First-principles data

r2SCAN gives Ir-193 Mossbauer data on FeCo2Ir intermetallic in No. 123 an Ir isomer shift δ (vs. Ir metal) of 0.69 mm/s. r2SCAN predicts that MgRhIrGa intermetallic in No. 216 has a L* of 76, a redness (a*) of -2, a b* value of 5 and a C* of 5. r²SCAN+rVV10 gives NpOBr2 in No. 8 a minimum Np–O interatomic distance of 2.10 Å and a minimum Np–Br interatomic distance of 3.04 Å. r²SCAN+rVV10 predicts that Y8As3Te4Se in No. 166 has a bare intraband plasma frequency ħω_p of 3.37 eV, a lowest unscreened intraband plasma energy over electric-field directions of 2.56 eV, an energy of the lowest plasmon mode of 16.32 eV, an opaque-surface solar absorptance α_sol of 58 %, a visible light transmittance of a 10 nm film of 62 % and a hyperbolic bandwidth of 0.49 eV. r2SCAN gives AuIn2 in C2/m a DOS at EF with SOC of 0.31 per eV per atom. r2SCAN predicts that CrRu2Zn intermetallic in No. 123 has a Cr-site Vzz of -0.55 ×10²¹ V/m², a Cr quadrupolar asymmetry parameter ηQ of 0.00, a magnitude of CQ(Cr) of 1.98 MHz, a frequency of the uppermost Cr NQR line of 0.991 MHz, a Ru-site Vzz of 0.04 ×10²¹ V/m² and a Zn-site Vzz of 0.61 ×10²¹ V/m². HSE06 gives Cs2K2HgSb2 (cesium potassium mercury antimonide) in No. 166 a theoretical smallest direct gap of 1.50 eV, a theoretical band gap with SOC of 1.31 eV and a theoretical lowest direct bandgap including spin-orbit interaction of 1.31 eV. r2SCAN gives Sc2Ni3In5 intermetallic in No. 36 a Sc 3d orbital occupancy per atom of 1.8, a band center ε_3d − EF of occupied Sc states of -1.75 eV, a Ni 3d orbital occupancy per atom of 8.9, a band center ε_3d − EF of occupied Ni states of -1.72 eV, an In 5s orbital occupancy per atom of 1.1 and a band center ε_5s − EF of occupied In states of -5.95 eV.